Simulation summary

[rev-vdW-DF2] Tl₂TaMoS₄ (P-6m2, hexagonal): enthalpy of formation = -0.80 eV atom⁻¹
[GGA-PBEsol] NaInGeTe₄ (I-4, tetragonal): enthalpy of formation = -0.29 eV atom⁻¹
[rev-vdW-DF2] Ag₂SeO₃ (P3, trigonal): enthalpy of formation = -0.45 eV atom⁻¹; vs experiment: Ag2SeO3 (P21/c): formation enthalpy = -365.44 kJ/mol
[r²SCAN+rVV10] ZnV₂O₆ (C2, monoclinic): enthalpy of formation = -2.32 eV atom⁻¹
[r²SCAN+rVV10] rock-salt YSe (Fm-3m): enthalpy of formation = -2.04 eV atom⁻¹
[r²SCAN+rVV10] K₃SrAg (Cmcm, orthorhombic): enthalpy of formation = -0.06 eV atom⁻¹
[HSE] LiCdBO3 (P-6): enthalpy of formation = -2.04 eV atom⁻¹
[r²SCAN] RbCaRhH₆ (F-43m, cubic): enthalpy of formation = -0.32 eV atom⁻¹
[GGA-PBE] ZrCl₃ (P6₃/mcm, hexagonal): enthalpy of formation = -1.82 eV atom⁻¹; vs experiment: ZrCl3 (phase not stated): formation enthalpy = -179 kcal/mol, or -1.94 eV/atom (single crystal, 298.15 K)
[r²SCANh] CaY₂H₄O₂ (Imm2, orthorhombic): enthalpy of formation = -1.88 eV atom⁻¹
[HSE] RbCuMgSe₂ (I-4m2, tetragonal): enthalpy of formation = -1.11 eV atom⁻¹
[GGA-PBEsol] Ti₅N₄H (I4/m, tetragonal): enthalpy of formation = -1.70 eV atom⁻¹